First-principles data

Ge3LaNb [P63/mmc], (10-10)-oriented surface by r2SCAN+rVV10 → WF 4.0 eV